Computed values

Crystal	Symmetry	System	Method	Remark	Electron effective mass [m_e]
rhombohedral SnGe₅N₈	#166	-1% uniaxial strain along [1-100]	DFT (PBEsol)	-	0.15
orthorhombic BaSrHf₂O₆	#25	-	DFT (PBE)	-	0.49
trigonal SnSi₄C₅	#156	+2% uniaxial strain along [1-100]	DFT (PBEsol)	-	0.41
orthorhombic Ti₂SiGeO₈	#44	on the lattice of Sn2SiGeO8	r2SCAN meta-GGA	-	1.22
chalcopyrite AgAlTe₂	-	-	PBE+SOC	-	0.09
SnGeS4	P-3m1	-	rev-vdW-DF2	-	0.39
monoclinic CdMnS₂	#8	+1.2% uniaxial strain along [100]	DFT (PBE)	-	0.24
monoclinic CSnO₄	#5	-	mBJ	-	0.57
YAlO3	I4/mcm	-	r2SCAN meta-GGA	-	0.63
hexagonal BiAlO₃	#194	-	r2SCAN meta-GGA	-	0.29
Li2TaNbO6	R3	-	DFT (PBEsol)	doubtful	1.22
SnO	-	2D slab	DFT (PBE)	doubtful	0.63
trigonal YInAlN₃	#156	-3% biaxial strain in the (0001) plane	PBEsol+SOC	-	0.42
rhombohedral NaLiClBr	#160	-	MS2	-	0.41
B2Te5	I4/m	-	PBE+D3(BJ)	-	0.36
BaCaMg4P4	P2/m	+1% biaxial strain in the (100) plane	DFT (PBEsol)	-	0.36